Task: estimate the GGA-PBE result for In_Pb in tetragonal Ca1 O6 Pb1 Ti2 (P4mm, #99) (1-in-4 replacement).
Answer: a 3.793 Å, lattice parameter c 9.279 Å, average distance from the dopant site to its 8 nearest neighbors 2.606 Å and volumetric strain based on volume per atom -0.148 %